First-principles data

crystal & case & functional & remark & migration barrier of the S_Cu–V_Cu complex in the [-101] direction [eV] & migration barrier of the S_Cu–V_Cu complex in the [1-21] direction [eV] & S interstitial/interstitialcy migration energy, [-101] direction [eV] & S interstitial/interstitialcy migration energy, [1-21] direction [eV] \\
\hline
S diffusion along the coherent interface of Cu(111) with two sheets of h-BN & 1:1 surface unit cells, twist angle 0°, in-plane strain in BN of 0.7% and 0.7% & RPBE+D4 & the same calculation in r2SCAN missed its lab check; an idealized interface & 0.63 & 0.63 & 0.04 & 0.04 \\